Computed values

formula	symmetry	case	method	remark	calculated smallest direct gap [eV]
Na2Cu2ZrS4	C2/m, No. 12	(010) surface, slab thickness = 5.5 Å	HSE06	-	1.512
BaGaAlTe4	P4/nbm	(100) surface, 12.6 Å film	HSE12	-	2.448
GaBNP	P3m1, No. 156	(11-20) surface, slab thickness = 7.9 Å	HSE12s+SOC	-	2.201
Ga2Al3As4Sb	Imm2, No. 44	-	r2SCAN+SOC	-	1.033
double perovskite LiLa2NbO6	-	(010) surface, slab thickness = 11.5 Å	HISS	-	5.524
MgGeF4	P1, No. 1	freestanding sheet, 1-layer	HSE06	-	6.742
MgRuO4	P21/c, No. 14	(001) surface, slab thickness = 5.0 Å	HSE12s	-	1.630
Y2Cu2O5	C2/m	(010) surface, 7.8 Å film	HISS	-	0.559
Cd2OS	Cmc21	(110) surface, 7.0 Å film	MS-B86bl	doubtful: the cells may differ in a second way, such as a distortion that only some of them made, so their differences needn't come from the stated change	1.519
InAl2AsSb2	Imm2, No. 44	(100) surface, slab thickness = 10.8 Å	SG4	-	0.992
TaOsSb	F-43m, No. 216	(110) surface, slab thickness = 8.7 Å	HSEsol	-	0.578
Rb2GeClBr3	Immm	-	rMS-RPBEl	-	1.370